First-principles data

Calculations on a free-standing (0001) slab, 1.28 nm thick, of tungsten carbide (space group No. 187) (9 atomic layers, W-terminated on both sides, ordered O adlayer of 6.8 atoms/nm² on the top surface, T = 300 K, transport along [1$\bar{1}$00]) with PBEsol on rescaled r²SCAN geometries (remark: not checked against measurements) yield a ballistic Landauer conductance per width of 6.16 G₀/nm, a Sharvin conductance per unit area of 0.375 ×10¹⁵ S/m², a per-area ballistic conductance ratio (G/A)/(G/A)_bulk of 1.24, a conductivity relative to bulk at the same constant relaxation time of 1.24 and a fraction of the adsorbate-free film's ballistic conductance along the same lattice direction of 0.882.
Calculations on a free-standing 1.08 nm thick (0001) film of Os (space group P63/mmc) (5 atomic layers, with 7.7 H atoms/nm² adsorbed in an ordered layer on the top face, 300 K, current along [1-100]) with PBEsol + non-self-consistent spin-orbit coupling on rescaled r²SCAN geometries (remark: not checked against measurements) yield a ballistic Landauer conductance per width of 18.9 G₀/nm, a Sharvin conductance per unit area of 1.36 ×10¹⁵ S/m², a per-area ballistic conductance ratio (G/A)/(G/A)_bulk of 1.25, a conductivity relative to bulk at the same constant relaxation time of 0.862 and a fraction of the adsorbate-free film's ballistic conductance along the same lattice direction of 0.903.
Calculations on a free-standing (110) slab, 0.47 nm thick, of hafnium disilicide (space group No. 63) (8 atomic planes thick, silicon outermost on each side, initially 0.38 Å from the silicon plane beneath, conduction along [001] at 300 K) with r2SCAN (remark: not checked against measurements) yield a Sharvin conductance per unit width with E$_F$ shifted by -0.2 eV of 3.71 G₀/nm, a Sharvin conductance per unit width with E$_F$ shifted by -0.1 eV of 4.01 G₀/nm, a Sharvin conductance per unit width with E$_F$ shifted by +0.1 eV of 4.74 G₀/nm and a Sharvin conductance per unit width with E$_F$ shifted by +0.2 eV of 5.31 G₀/nm.
Calculations on a free-standing (110) slab, 1.06 nm thick, of AlOs (space group No. 221) (5-layer slab at 300 K, current in the [001] direction) with PBEsol on rescaled r²SCAN geometries (remark: not checked against measurements) yield a Sharvin conductance per unit width with E$_F$ shifted by -0.2 eV of 15.2 G₀/nm, a Sharvin conductance per unit width with E$_F$ shifted by -0.1 eV of 15.2 G₀/nm, a Sharvin conductance per unit width with E$_F$ shifted by +0.1 eV of 14.6 G₀/nm and a Sharvin conductance per unit width with E$_F$ shifted by +0.2 eV of 13.4 G₀/nm.
With r2SCAN, we obtain for a free-standing (101) slab, 0.33 nm thick, of diplatinum silicide (space group No. 139) (atomic layers: 3, termination: Pt on Si (both faces), unrelaxed first interlayer spacing: 0.82 Å, temperature: 300 K, current direction: [1$\bar{1}$$\bar{1}$]) (remark: not checked against measurements) a ballistic Landauer conductance per width of 3.61 G₀/nm, a Sharvin conductance per unit area of 0.850 ×10¹⁵ S/m², a per-area ballistic conductance ratio (G/A)/(G/A)_bulk of 1.06 and a conductivity relative to bulk at the same constant relaxation time of 0.739.
Calculations on a free-standing (001) slab, 1.07 nm thick, of titanium disilicide (space group No. 70) (a < b < c setting, 5 atomic layers thick, ordered Cl adlayer on the top surface at 5.1 atoms/nm², T = 300 K, transport along [1$\bar{1}$0]) with r2SCAN (remark: not checked against measurements) yield a Sharvin conductance per unit width with E$_F$ shifted by -0.2 eV of 5.74 G₀/nm, a Sharvin conductance per unit width with E$_F$ shifted by -0.1 eV of 4.81 G₀/nm, a Sharvin conductance per unit width with E$_F$ shifted by +0.1 eV of 4.66 G₀/nm and a Sharvin conductance per unit width with E$_F$ shifted by +0.2 eV of 5.58 G₀/nm.
With PBEsol on rescaled r²SCAN geometries, we obtain for a free-standing (111) slab, 0.71 nm thick, of gold (space group No. 225) (3-atomic-layer slab, ordered O adsorption on the top side at a coverage of 6.8 × 10¹⁴ atoms/cm², conduction along [10$\bar{1}$] at 300 K) (remark: not checked against measurements; partly reconstructed from the ideal cut) a Sharvin conductance per unit width with E$_F$ shifted by -0.2 eV of 4.49 G₀/nm, a Sharvin conductance per unit width with E$_F$ shifted by -0.1 eV of 4.74 G₀/nm, a Sharvin conductance per unit width with E$_F$ shifted by +0.1 eV of 4.50 G₀/nm and a Sharvin conductance per unit width with E$_F$ shifted by +0.2 eV of 4.46 G₀/nm.
With PBEsol on rescaled r²SCAN geometries, we obtain for a free-standing 1.19 nm thick (111) film of Ag (space group Fm-3m) (5 atomic layers, with 6.9 F atoms/nm² adsorbed in an ordered layer on the top face, 300 K, current along [10-1]) (remark: not checked against measurements) a ballistic Landauer conductance per width of 9.74 G₀/nm, a Sharvin conductance per unit area of 0.645 ×10¹⁵ S/m², a per-area ballistic conductance ratio (G/A)/(G/A)_bulk of 0.697, a conductivity relative to bulk at the same constant relaxation time of 0.519 and a fraction of the adsorbate-free film's ballistic conductance along the same lattice direction of 0.692.
With r2SCAN, we obtain for a free-standing (0001) slab, 1.86 nm thick, of titanium (space group No. 194) (8-layer slab at 300 K, current in the [11$\bar{2}$0] direction) (remark: not checked against measurements; magnetic here, unlike the bulk, perhaps spuriously; functionals differ widely on its moments) a ballistic Landauer conductance per width of 13.2 G₀/nm, a Sharvin conductance per unit area of 0.550 ×10¹⁵ S/m², a per-area ballistic conductance ratio (G/A)/(G/A)_bulk of 0.899, a conductivity relative to bulk at the same constant relaxation time of 0.815 and a G↑/(G↑ + G↓) in the ballistic limit (↑ = majority spin) of 58 %.
With PBEsol on rescaled r²SCAN geometries, we obtain for a free-standing (001) slab, 0.61 nm thick, of palladium monosilicide (space group No. 62) (atomic layers: 8, termination: Si on Pd (both faces), unrelaxed first interlayer spacing: 0.73 Å, temperature: 300 K, current direction: [010]) (remark: not checked against measurements) a ballistic Landauer conductance per width of 5.75 G₀/nm, a Sharvin conductance per unit area of 0.731 ×10¹⁵ S/m², a per-area ballistic conductance ratio (G/A)/(G/A)_bulk of 1.46 and a conductivity relative to bulk at the same constant relaxation time of 1.29.
With PBEsol on rescaled r²SCAN geometries, we obtain for a free-standing (10$\bar{1}$1) slab, 0.43 nm thick, of tantalum disilicide (space group No. 180) (11 atomic planes thick, silicon outermost on each side, initially 0.67 Å from the silicon plane beneath, conduction along [1$\bar{2}$10] at 300 K) (remark: not checked against measurements; functionals differ widely on its moments) a Sharvin conductance per unit width with E$_F$ shifted by -0.2 eV of 2.13 G₀/nm, a Sharvin conductance per unit width with E$_F$ shifted by -0.1 eV of 1.88 G₀/nm, a Sharvin conductance per unit width with E$_F$ shifted by +0.1 eV of 1.78 G₀/nm and a Sharvin conductance per unit width with E$_F$ shifted by +0.2 eV of 1.75 G₀/nm.
With r2SCAN, we obtain for a free-standing 0.72 nm thick (0001) film of TaN (space group P-6m2) (5 atomic layers, both faces Ta-terminated, with 6.7 F atoms/nm² adsorbed in an ordered layer on the top face, 300 K, current along [1-100]) (remark: not checked against measurements; magnetic here, unlike the bulk, perhaps spuriously; functionals differ widely on its moments; not relaxed again in its lowest spin state; another spin state competes) a Sharvin conductance per unit width with E$_F$ shifted by -0.2 eV of 5.54 G₀/nm, a Sharvin conductance per unit width with E$_F$ shifted by -0.1 eV of 4.75 G₀/nm, a Sharvin conductance per unit width with E$_F$ shifted by +0.1 eV of 3.15 G₀/nm and a Sharvin conductance per unit width with E$_F$ shifted by +0.2 eV of 2.62 G₀/nm.